Computed values

Within DFT (r2SCAN), La3Pd3Ag (space group C2/m) is found to have a lanthanum 5d occupation number per atom of 2.1, an EF-referenced center of mass of the occupied La 5d partial DOS of -2.12 eV, a lanthanum 4f occupation number per atom of 0.2, an EF-referenced center of mass of the occupied La 4f partial DOS of -2.24 eV, a palladium 4d occupation number per atom of 9.3 and an EF-referenced center of mass of the occupied Pd 4d partial DOS of -3.27 eV.